DFT results

1. near-interface oxygen vacancy in a-HfO2/a-SiO2, 2.7 Å into the amorphous HfO2 from interface 1, total charge 0, reaction: the O vacancy + H2 → 2 H on its cations: HISS (remark: one path at one site in one model; an end point may not be fully relaxed; not checked against measurements) energy of the initial state relative to the neutral site alone and H2 in the gas 1.57 eV
2. non-defect Al-O bond near the interface of a-Al2O3 covered by a-HfO2, 0.3 Å into the amorphous Al2O3 from interface 2, total charge 0, reaction: among the atoms of Al-O + H2, a step that breaks H-H and forms Hf-H, Hf-H and O-H: r2SCAN+rVV10 (remark: one path at one site in one model; not checked against measurements) energy of the initial state relative to the neutral site alone and H2 in the gas 0.45 eV, energy of the final state relative to the neutral site alone and H2 in the gas 1.44 eV
3. non-defect In-O bond near the interface of a-In3GaZn2O8 covered by a-Al2O3, 1.7 Å into the amorphous In3GaZn2O8 from interface 1, total charge 0, reaction: In-O + H2 → In-H + H-O: HSE06 hybrid DFT (remark: one path at one site in one model; not checked against measurements) energy of the initial state relative to the neutral site alone and H2 in the gas 0.99 eV, energy of the transition state relative to the neutral site alone and H2 in the gas 1.45 eV, energy of the final state relative to the neutral site alone and H2 in the gas 1.37 eV
4. a regular Si-O bond near the interface of SiO2 on the polar faces of 4H-SiC, 0.1 Å into the amorphous SiO2 from interface 1, the Si face, (0001), of 4H-SiC against SiO2, total charge 0, reaction: Si-O + H2 → Si-H + H-O: HISS (remark: one path at one site in one model; the reactants have a lower arrangement; not checked against measurements) energy of the initial state relative to the neutral site alone and H2 in the gas 1.23 eV